Relaxed structures from a DFT study of these cases:
- S on Si's site with added H near the interface of Si3N4 on Si(001)
- S on Si's site near the interface of Si3N4 on Si(001)

They can include metastable forms and reference structures, such as a clean host or a free molecule. Learned potentials proposed many of the starting structures, and made any amorphous part.

A periodic cell (H19N72SSi162, charge +2, net moment 1 μB), relaxed in r2SCAN:
254
Lattice="11.5491 0 0 0 11.5491 0 0.5542 0.4135 28.1478" pbc="T T T"
N 6.86 3.524 0.029
N 11.405 5.026 0.09
Si 6.569 8.947 0.052
N 6.561 10.636 0.125
H 0.102 5.993 0.265
N 4.04 3.933 0.463
N 4.16 0.218 0.572
Si 9.718 0.456 0.798
Si 9.928 4.55 0.981
Si 9.726 8.463 0.973
Si 2.482 3.458 1.147
Si 5.642 3.793 1.216
Si 2.552 11.515 1.239
Si 2.812 7.719 1.326
Si 5.647 11.41 1.415
Si 5.21 7.827 1.547
Si 9.969 2.362 2.221
Si 2.123 5.657 2.343
Si 9.77 6.382 2.375
Si 5.884 5.801 2.51
Si 9.631 10.2 2.483
Si 5.992 1.911 2.58
Si 2.159 9.629 2.577
Si 2.266 1.8 2.706
Si 5.715 9.67 2.933
Si 8.037 2.15 3.727
Si 0.18 6.042 3.7
Si 0.198 2.134 3.792
Si 7.874 6.038 3.769
Si 0.091 9.87 3.77
Si 3.963 5.76 3.886
Si 7.826 9.835 3.953
Si 4.144 1.918 4.057
Si 3.835 9.721 4.22
Si 0.174 4.096 5.11
Si 7.926 4.068 5.115
Si 0.155 7.908 5.142
Si 0.155 0.208 5.197
Si 7.892 0.255 5.227
Si 7.853 7.871 5.241
Si 4.041 3.915 5.299
Si 3.942 7.684 5.317
Si 3.998 0.108 5.495
Si 9.82 4.045 6.521
Si 9.801 0.162 6.612
Si 2.054 4.018 6.558
Si 6.015 4.018 6.554
Si 2.008 7.83 6.606
Si 5.928 7.822 6.591
Si 9.802 7.831 6.566
Si 2.002 0.181 6.687
Si 6.009 0.165 6.681
Si 9.8 2.142 7.924
Si 2.018 2.137 7.974
Si 5.972 2.131 7.966
Si 2.035 5.917 7.952
Si 5.963 5.917 7.951
Si 9.801 5.918 7.962
Si 2.056 9.744 7.97
Si 5.969 9.733 7.968
Si 9.801 9.743 7.957
Si 3.996 2.128 9.261
Si 7.889 2.141 9.324
Si 7.86 5.92 9.335
Si 3.998 5.956 9.258
Si 4.012 9.736 9.289
Si 7.876 9.706 9.341
Si 11.676 2.141 9.353
Si 11.709 5.903 9.357
Si 11.713 9.714 9.358
Si 4.007 0.155 10.553
Si 7.902 0.162 10.583
Si 11.697 0.16 10.613
Si 3.953 4.056 10.614
Si 7.842 4.04 10.748
Si 4.005 7.819 10.704
Si 11.7 4.032 10.775
Si 7.862 7.792 10.757
Si 11.725 7.787 10.763
Si 2.102 11.688 11.917
Si 5.942 11.689 11.866
Si 9.792 11.656 11.967
Si 2.136 4.083 12.115
Si 9.768 4.069 12.107
Si 2.122 7.792 12.14
Si 5.901 7.8 12.114
Si 9.79 7.766 12.116
Si 5.731 4.087 12.165
H 4.414 4.17 13.13
Si 5.913 2.021 13.241
Si 2.134 2.042 13.278
Si 9.807 2.05 13.256
Si 9.79 9.746 13.35
Si 2.057 9.826 13.326
Si 5.979 9.842 13.278
Si 9.802 5.912 13.611
Si 2.163 5.915 13.669
Si 5.878 5.952 13.67
Si 7.845 2.007 14.546
Si 4.036 10.047 14.539
Si 11.747 2.013 14.606
S 4.038 2.091 14.656
Si 7.864 9.73 14.676
Si 11.695 9.773 14.712
Si 7.832 5.859 14.96
Si 11.758 5.926 15.005
Si 4.021 6.011 15.256
Si 7.869 11.707 15.924
Si 4.106 8.299 15.992
Si 11.612 11.717 16.021
Si 3.995 0.313 16.077
Si 7.837 3.745 16.079
Si 11.721 3.791 16.097
Si 7.772 7.886 16.171
Si 11.822 7.987 16.253
H 9.613 9.813 17.14
Si 9.676 0.682 17.31
Si 9.784 3.146 17.292
Si 9.737 8.326 17.328
Si 1.945 0.278 17.394
Si 3.975 4.3 17.433
Si 2.332 8.717 17.387
Si 6.054 11.751 17.367
Si 5.901 8.58 17.456
Si 6.189 3.23 17.699
Si 1.754 3.316 17.784
N 6.034 10.188 18.162
N 2.117 10.29 18.245
N 6.311 1.563 18.461
N 1.593 1.652 18.496
N 2.754 7.438 18.517
N 5.632 7.424 18.729
N 9.798 4.002 18.875
N 1.274 4.561 18.944
H 11.567 7.199 18.888
H 6.729 10.166 18.92
N 6.69 4.356 18.967
H 6.436 6.858 18.981
N 4.007 5.058 19.243
Si 4.163 6.88 19.378
N 11.136 9.906 19.443
Si 9.925 11.165 19.431
Si 1.337 7.352 19.523
Si 9.823 8.725 19.633
Si 8.247 4.075 19.703
Si 11.295 4.258 19.782
Si 1.249 10.175 19.791
Si 0.771 1.374 20.082
N 8.751 10.085 20.14
Si 6.443 1.675 20.231
Si 5.405 4.278 20.18
N 10.663 0.882 20.255
Si 2.397 4.898 20.267
H 10.039 1.649 20.484
N 1.652 8.747 20.518
N 7.838 2.623 20.629
N 5.116 2.696 20.684
N 0.516 2.945 20.665
N 1.726 6.35 20.803
H 4.035 10.314 20.849
N 1.596 11.546 20.815
N 9.295 7.761 20.99
H 6.149 8.694 21.006
N 8.4 5.052 21.114
N 4.13 7.128 21.132
N 10.95 5.075 21.285
N 6.005 0.554 21.5
Si 2.57 7.741 21.52
N 5.762 5.134 21.606
H 6.525 5.8 21.557
Si 8.358 9.217 21.623
Si 9.602 6.162 21.709
N 6.629 9.213 21.739
N 3.115 4.378 21.754
N 4.001 10.397 21.868
Si 8.318 3.586 22.018
Si 11.259 3.496 22.065
Si 4.901 1.785 22.158
Si 4.282 5.706 22.209
Si 2.667 11.471 22.237
N 3.186 1.578 22.343
Si 5.711 10.565 22.303
N 9.801 2.771 22.389
H 11.6 8.807 22.543
Si 2.523 3.105 22.819
H 11.037 11.564 22.803
N 11.318 7.971 23.044
N 2.429 8.082 23.104
N 0.844 3.046 23.214
N 8.978 9.534 23.242
N 9.308 6.416 23.435
N 8.004 3.803 23.718
N 5.458 2.027 23.807
Si 9.835 8.081 23.849
N 2.116 10.836 23.804
N 10.908 11.517 23.814
N 8.237 0.937 23.856
Si 9.12 2.404 23.918
N 4.236 5.946 23.9
Si 1.119 7.429 23.929
N 6.066 10.817 24.003
N 1.379 5.784 24.065
H 4.458 7.919 24.234
Si 9.245 11.077 24.19
N 3.115 3.536 24.341
Si 2.687 9.245 24.323
Si 6.604 0.875 24.448
H 0.62 5.272 24.51
Si 8.404 5.322 24.496
Si 2.839 5.201 24.743
N 4.322 8.821 24.68
Si 12.002 2.744 24.842
Si 0.816 11.539 24.778
N 7.056 6.3 24.885
Si 5.509 5.641 25.02
N 10.297 2.509 25.075
Si 4.483 2.793 25.064
N 1.421 8.429 25.32
Si 5.575 9.763 25.294
N 1.315 1.486 25.526
N 10.114 8.396 25.563
N 5.249 4.139 25.783
N 11.963 4.093 25.89
N 8.823 10.835 25.861
N 9.126 4.876 26.021
N 11.91 10.709 26.148
N 6.586 1.004 26.187
N 3.936 1.733 26.308
Si 10.326 3.722 26.257
N 6.993 8.838 26.282
Si 11.682 9.033 26.269
Si 6.778 7.075 26.448
Si 8.832 9.223 26.364
N 2.824 5.333 26.477
N 4.75 10.578 26.514
N 5.199 6.519 26.562
Si 2.318 1.716 26.942
Si 5.043 0.63 27
H 4.052 10.031 27.002
Si 8.011 11.937 27.037
Si 4.451 5.059 27.07
Si 1.425 4.576 27.158
H 10.301 3.25 27.638
Si 8.587 5.076 27.69
N 7.798 6.578 27.692
Si 12.008 11.074 27.829
N 9.043 1.332 27.899
N 2.063 3.181 27.935
H 2.987 8.314 28.043
N 11.614 9.244 28.032
N 2.046 11.883 27.994
H 7.757 2.97 28.124
H 8.389 7.306 28.081
N 8.85 8.996 28.07

A periodic cell (H19N72SSi162, charge +2, net moment 1 μB), relaxed in r2SCAN:
254
Lattice="11.5491 0 0 0 11.5491 0 0.5542 0.4135 28.1478" pbc="T T T"
N 6.865 3.521 0.029
N 11.409 5.018 0.097
Si 6.571 8.943 0.052
N 6.568 10.632 0.128
H 0.106 5.986 0.267
N 4.045 3.924 0.466
N 4.166 0.214 0.577
Si 9.725 0.445 0.8
Si 9.93 4.545 0.981
Si 9.728 8.457 0.97
Si 2.487 3.449 1.147
Si 5.647 3.788 1.216
Si 2.558 11.509 1.241
Si 2.822 7.714 1.327
Si 5.654 11.406 1.417
Si 5.218 7.823 1.55
Si 9.974 2.356 2.226
Si 2.133 5.652 2.344
Si 9.776 6.379 2.382
Si 5.892 5.797 2.511
Si 9.64 10.188 2.492
Si 6 1.907 2.582
Si 2.17 9.623 2.579
Si 2.275 1.795 2.71
Si 5.725 9.666 2.937
Si 8.045 2.148 3.73
Si 0.192 6.038 3.698
Si 0.21 2.134 3.79
Si 7.881 6.035 3.773
Si 0.105 9.864 3.77
Si 3.973 5.756 3.888
Si 7.835 9.832 3.961
Si 4.154 1.917 4.058
Si 3.845 9.719 4.223
Si 0.189 4.095 5.114
Si 7.937 4.066 5.122
Si 0.172 7.904 5.145
Si 0.171 0.209 5.193
Si 7.905 0.257 5.231
Si 7.864 7.866 5.25
Si 4.053 3.913 5.304
Si 3.957 7.681 5.321
Si 4.01 0.106 5.497
Si 9.837 4.044 6.52
Si 9.822 0.166 6.604
Si 2.07 4.017 6.563
Si 6.027 4.018 6.56
Si 2.025 7.824 6.612
Si 5.939 7.816 6.599
Si 9.82 7.83 6.563
Si 2.015 0.183 6.687
Si 6.021 0.168 6.682
Si 9.821 2.139 7.923
Si 9.823 9.75 7.945
Si 2.037 2.135 7.979
Si 5.983 2.13 7.974
Si 2.062 5.912 7.965
Si 5.974 5.913 7.964
Si 9.824 5.919 7.959
Si 2.067 9.745 7.968
Si 5.981 9.735 7.966
Si 4.008 2.135 9.276
Si 7.913 2.137 9.313
Si 4.016 5.945 9.288
Si 7.888 5.925 9.324
Si 4.022 9.738 9.284
Si 7.901 9.723 9.32
Si 11.697 2.14 9.358
Si 11.731 5.904 9.358
Si 11.725 9.715 9.357
Si 7.911 0.166 10.583
Si 11.705 0.158 10.616
Si 4.014 11.702 10.553
Si 4.001 4.043 10.661
Si 7.886 4.036 10.732
Si 4.029 7.832 10.703
Si 7.907 7.813 10.724
Si 11.736 4.034 10.779
Si 11.743 7.789 10.763
Si 2.11 11.682 11.919
Si 5.948 11.698 11.867
Si 5.891 4.067 12.041
Si 9.798 11.656 11.972
Si 2.161 4.078 12.131
Si 9.8 4.068 12.105
Si 2.137 7.788 12.139
Si 5.962 7.821 12.061
Si 9.809 7.763 12.111
H 4.175 6.117 13.025
Si 5.914 2.051 13.216
Si 2.128 2.035 13.279
Si 9.806 2.053 13.262
Si 9.792 9.742 13.35
Si 2.058 9.818 13.327
Si 5.988 9.837 13.263
Si 5.707 5.907 13.536
Si 9.77 5.91 13.61
Si 2.21 5.907 13.679
Si 7.833 2.012 14.546
Si 4.043 10.011 14.54
Si 11.745 2.012 14.616
S 4.038 2.094 14.632
Si 7.861 9.725 14.673
Si 11.694 9.765 14.714
Si 7.742 5.851 14.905
Si 11.751 5.92 14.987
Si 3.999 5.889 15.379
Si 7.862 11.705 15.917
Si 4.099 8.246 15.991
Si 11.606 11.71 16.022
Si 3.996 0.302 16.068
Si 7.806 3.756 16.073
Si 11.716 3.796 16.102
Si 7.745 7.864 16.148
Si 11.812 7.973 16.249
H 9.58 9.789 17.134
Si 9.666 0.682 17.304
Si 9.768 3.154 17.284
Si 9.717 8.301 17.313
Si 1.937 0.268 17.393
Si 2.328 8.701 17.386
Si 6.05 11.745 17.365
Si 3.956 4.298 17.483
Si 5.887 8.567 17.453
Si 6.168 3.225 17.707
Si 1.748 3.305 17.796
N 6.025 10.178 18.154
N 2.113 10.278 18.243
N 1.578 1.637 18.5
N 6.303 1.553 18.466
N 2.745 7.432 18.532
N 5.625 7.422 18.74
N 9.788 3.995 18.876
H 11.557 7.19 18.896
H 6.719 10.154 18.911
N 6.68 4.349 18.976
N 1.267 4.552 18.958
H 6.432 6.866 19.003
N 3.997 5.052 19.277
Si 4.156 6.875 19.388
N 11.127 9.894 19.43
Si 9.915 11.154 19.422
Si 1.327 7.345 19.533
Si 9.813 8.711 19.622
Si 8.238 4.067 19.706
Si 11.285 4.247 19.785
Si 1.24 10.165 19.787
Si 0.758 1.36 20.083
N 8.742 10.072 20.133
Si 6.435 1.667 20.233
Si 5.4 4.272 20.194
N 10.65 0.864 20.259
Si 2.387 4.892 20.282
H 10.026 1.632 20.486
N 1.638 8.742 20.528
N 7.831 2.615 20.634
N 5.11 2.688 20.692
N 0.501 2.93 20.669
N 1.717 6.346 20.816
N 1.586 11.535 20.817
H 4.028 10.3 20.852
N 9.292 7.753 20.989
H 6.145 8.689 21.006
N 8.392 5.044 21.118
N 4.124 7.123 21.143
N 10.943 5.064 21.29
N 5.999 0.546 21.505
Si 2.563 7.737 21.525
N 5.756 5.125 21.624
H 6.518 5.791 21.574
Si 8.355 9.21 21.618
Si 9.596 6.153 21.708
N 6.626 9.205 21.742
N 3.104 4.372 21.77
N 3.994 10.387 21.871
Si 8.312 3.577 22.021
Si 11.252 3.485 22.068
Si 4.894 1.776 22.163
Si 4.273 5.7 22.218
Si 2.66 11.462 22.237
Si 5.706 10.556 22.305
N 3.179 1.568 22.35
N 9.794 2.762 22.395
H 11.598 8.791 22.531
Si 2.516 3.095 22.827
H 11.036 11.558 22.806
N 11.316 7.964 23.047
N 2.426 8.074 23.111
N 0.837 3.038 23.221
N 8.976 9.529 23.24
N 9.302 6.411 23.435
N 7.999 3.797 23.724
N 5.453 2.02 23.811
Si 9.831 8.076 23.847
N 2.112 10.829 23.808
N 10.906 11.512 23.816
N 8.233 0.931 23.859
Si 9.114 2.399 23.922
N 4.229 5.941 23.91
Si 1.116 7.421 23.933
N 6.062 10.81 24.006
N 1.373 5.776 24.075
H 4.452 7.912 24.244
Si 9.242 11.071 24.187
Si 2.683 9.239 24.326
Si 6.601 0.868 24.449
N 3.108 3.527 24.351
H 0.611 5.264 24.513
Si 8.4 5.319 24.496
Si 2.834 5.193 24.749
N 4.317 8.814 24.688
Si 11.996 2.734 24.848
Si 0.813 11.531 24.78
N 7.051 6.295 24.888
Si 5.505 5.635 25.023
N 10.291 2.501 25.082
Si 4.481 2.786 25.067
N 1.419 8.421 25.325
Si 5.572 9.757 25.297
N 1.312 1.478 25.531
N 10.112 8.389 25.563
N 5.248 4.132 25.787
N 11.96 4.081 25.899
N 8.823 10.828 25.861
N 9.125 4.877 26.021
N 6.588 0.999 26.19
N 11.908 10.702 26.151
N 3.937 1.725 26.313
Si 10.32 3.718 26.259
N 6.993 8.832 26.286
Si 11.679 9.025 26.269
Si 8.831 9.216 26.362
N 2.823 5.325 26.484
Si 6.776 7.07 26.451
N 4.755 10.571 26.523
N 5.198 6.512 26.569
Si 2.319 1.708 26.944
Si 5.046 0.625 27.003
H 4.049 10.028 27.003
Si 8.014 11.93 27.036
Si 4.452 5.052 27.073
Si 1.425 4.566 27.163
H 10.283 3.252 27.644
Si 8.588 5.075 27.689
N 7.796 6.575 27.695
Si 12.013 11.064 27.83
N 9.049 1.321 27.903
N 2.065 3.172 27.939
H 2.997 8.31 28.044
N 11.618 9.234 28.034
N 2.049 11.875 27.998
H 7.758 2.967 28.12
H 8.389 7.304 28.083
N 8.853 8.992 28.071

A periodic cell (H19N72SSi162, charge +3), relaxed in r2SCAN:
254
Lattice="11.5491 0 0 0 11.5491 0 0.5542 0.4135 28.1478" pbc="T T T"
N 6.87 3.534 0.035
Si 6.571 8.955 0.033
N 11.427 5.011 0.113
N 6.584 10.647 0.14
H 0.083 5.996 0.238
N 4.042 3.923 0.463
N 4.165 0.217 0.577
Si 9.732 0.436 0.798
Si 9.938 4.537 0.971
Si 9.729 8.463 0.95
Si 2.485 3.447 1.136
Si 5.642 3.795 1.212
Si 2.558 11.523 1.235
Si 2.805 7.729 1.326
Si 5.653 11.413 1.412
Si 5.207 7.838 1.534
Si 9.96 2.352 2.25
Si 2.121 5.667 2.352
Si 9.763 6.383 2.387
Si 5.871 5.809 2.502
Si 9.629 10.174 2.51
Si 5.99 1.917 2.589
Si 2.15 9.632 2.591
Si 2.265 1.809 2.722
Si 5.704 9.666 2.936
Si 8.026 2.151 3.743
Si 0.176 6.033 3.702
Si 0.2 2.132 3.806
Si 7.859 6.037 3.761
Si 0.085 9.873 3.783
Si 3.961 5.761 3.89
Si 7.803 9.848 3.959
Si 4.144 1.923 4.064
Si 3.825 9.739 4.226
Si 0.16 4.102 5.135
Si 7.906 4.076 5.127
Si 0.144 0.214 5.223
Si 7.877 0.264 5.245
Si 0.139 7.909 5.162
Si 7.822 7.87 5.237
Si 4.028 3.921 5.315
Si 3.942 7.685 5.322
Si 3.99 0.113 5.513
Si 9.8 4.049 6.528
Si 9.76 7.835 6.549
Si 9.781 0.168 6.623
Si 2.048 4.018 6.577
Si 6.004 4.021 6.573
Si 2.005 7.837 6.612
Si 5.913 7.827 6.607
Si 1.996 0.191 6.704
Si 5.995 0.174 6.701
Si 9.768 2.147 7.933
Si 9.748 9.739 7.946
Si 2.011 2.142 7.999
Si 5.947 2.136 7.994
Si 2.038 5.922 7.969
Si 5.937 5.918 7.974
Si 9.761 5.937 7.953
Si 5.947 9.741 7.985
Si 2.047 9.753 7.98
Si 3.981 2.145 9.307
Si 7.868 2.149 9.343
Si 11.648 2.147 9.344
Si 3.989 5.942 9.306
Si 7.843 5.924 9.35
Si 11.675 5.936 9.322
Si 3.999 9.748 9.313
Si 11.66 9.685 9.309
Si 7.842 9.724 9.367
Si 11.61 11.669 10.53
Si 3.965 0.166 10.587
Si 7.827 0.183 10.624
Si 3.961 4.052 10.702
Si 11.668 4.073 10.722
Si 3.995 7.829 10.717
Si 7.805 4.041 10.774
Si 7.839 7.802 10.767
Si 11.714 7.801 10.756
Si 1.976 11.663 11.822
Si 5.879 0.192 11.954
Si 9.757 11.659 11.954
Si 2.058 4.101 12.078
Si 5.828 4.056 12.143
Si 9.765 4.074 12.091
Si 2.111 7.806 12.148
Si 5.883 7.792 12.136
Si 9.781 7.771 12.113
Si 1.928 2.026 13.113
Si 9.818 2.054 13.242
Si 5.974 9.84 13.287
Si 9.788 9.755 13.342
Si 2.046 9.86 13.308
Si 5.942 2.066 13.398
Si 5.844 5.901 13.647
Si 9.793 5.912 13.597
Si 2.139 5.913 13.655
H 3.142 1.868 13.926
Si 7.929 2.016 14.548
Si 4.03 10.118 14.539
Si 11.705 2.014 14.579
Si 7.868 9.736 14.682
Si 11.698 9.782 14.71
Si 7.817 5.843 14.938
Si 11.751 5.928 15.002
S 4.774 2.237 15.308
Si 4.008 6.014 15.252
Si 7.889 11.712 15.928
Si 4.133 8.337 15.977
Si 11.643 11.732 16.009
Si 7.885 3.749 16.088
Si 11.744 3.787 16.08
Si 7.793 7.867 16.145
Si 4.117 0.319 16.162
Si 11.834 7.992 16.242
H 9.605 9.806 17.138
Si 9.707 0.684 17.305
Si 9.819 3.156 17.292
Si 9.748 8.32 17.322
Si 1.998 0.293 17.386
Si 4.008 4.293 17.428
Si 2.357 8.721 17.381
Si 6.1 11.678 17.438
Si 5.946 8.555 17.465
Si 6.201 3.216 17.661
Si 1.782 3.323 17.771
N 6.162 10.121 18.232
N 2.129 10.293 18.234
N 6.337 1.549 18.466
N 1.614 1.659 18.49
N 2.772 7.443 18.513
N 5.656 7.357 18.692
H 6.403 6.678 18.816
N 9.821 3.998 18.882
N 1.29 4.561 18.939
H 11.584 7.203 18.882
N 6.712 4.341 18.963
H 6.893 10.065 18.953
N 4.018 5.056 19.252
Si 4.179 6.869 19.368
N 11.153 9.904 19.438
Si 9.946 11.167 19.425
Si 1.355 7.354 19.518
Si 9.841 8.724 19.629
Si 8.263 4.07 19.7
Si 11.316 4.26 19.78
Si 1.266 10.177 19.78
Si 0.791 1.379 20.073
N 8.772 10.086 20.141
Si 6.461 1.677 20.227
Si 5.428 4.276 20.169
N 10.683 0.883 20.253
Si 2.415 4.897 20.261
H 10.055 1.656 20.451
N 1.668 8.751 20.516
N 7.857 2.619 20.637
N 5.131 2.697 20.684
N 0.537 2.947 20.669
N 1.744 6.352 20.798
N 1.614 11.548 20.806
H 4.041 10.288 20.856
N 9.315 7.765 20.994
H 6.164 8.683 21.017
N 8.415 5.052 21.113
N 4.15 7.133 21.127
N 10.969 5.077 21.288
N 6.02 0.557 21.506
H 6.53 5.808 21.542
Si 2.589 7.741 21.51
N 5.779 5.13 21.605
Si 8.372 9.218 21.616
Si 9.615 6.16 21.701
N 6.645 9.212 21.742
N 3.123 4.381 21.759
N 4.013 10.395 21.873
Si 8.329 3.589 22.015
Si 11.272 3.498 22.062
Si 4.913 1.788 22.151
Si 4.298 5.706 22.199
Si 2.679 11.474 22.227
N 3.198 1.579 22.347
Si 5.725 10.568 22.295
N 9.813 2.779 22.399
H 11.61 8.792 22.511
Si 2.531 3.106 22.815
H 11.046 11.576 22.802
N 11.33 7.976 23.043
N 2.443 8.079 23.099
N 0.852 3.048 23.221
N 8.987 9.538 23.244
N 9.316 6.419 23.433
N 8.01 3.807 23.722
N 5.467 2.03 23.809
Si 9.844 8.084 23.838
N 2.126 10.839 23.802
N 10.917 11.525 23.813
N 8.246 0.941 23.861
Si 9.126 2.41 23.917
N 4.246 5.946 23.899
Si 1.131 7.429 23.918
N 6.075 10.82 24.004
N 1.387 5.784 24.067
H 4.465 7.923 24.238
Si 9.255 11.081 24.181
N 3.12 3.535 24.345
Si 2.695 9.247 24.31
Si 6.612 0.878 24.441
H 0.619 5.271 24.491
Si 8.411 5.33 24.486
Si 2.848 5.201 24.735
N 4.325 8.822 24.69
Si 12.003 2.742 24.842
Si 0.826 11.537 24.77
N 7.062 6.305 24.891
Si 5.516 5.641 25.015
N 10.297 2.507 25.087
Si 4.492 2.795 25.057
N 1.432 8.427 25.316
Si 5.579 9.769 25.287
N 1.317 1.485 25.53
N 10.123 8.394 25.562
N 5.258 4.138 25.786
N 11.962 4.09 25.901
N 8.839 10.84 25.863
N 9.13 4.89 26.022
N 11.922 10.707 26.146
N 6.599 1.005 26.19
N 3.946 1.734 26.31
Si 10.323 3.73 26.253
N 7.003 8.843 26.288
Si 11.69 9.028 26.253
Si 6.782 7.077 26.447
Si 8.843 9.225 26.353
N 2.83 5.329 26.477
N 4.775 10.574 26.531
N 5.206 6.517 26.571
Si 2.326 1.715 26.931
Si 5.055 0.633 26.993
H 4.042 10.041 26.982
Si 8.025 11.939 27.027
Si 4.458 5.056 27.063
Si 1.435 4.573 27.154
H 10.272 3.28 27.65
Si 8.588 5.089 27.681
N 7.796 6.587 27.704
Si 12.023 11.061 27.821
N 9.059 1.326 27.914
N 2.069 3.176 27.935
H 2.969 8.318 28.045
N 11.625 9.237 28.028
N 2.049 11.887 28
H 7.748 2.977 28.105
H 8.397 7.315 28.081
N 8.856 9.004 28.067
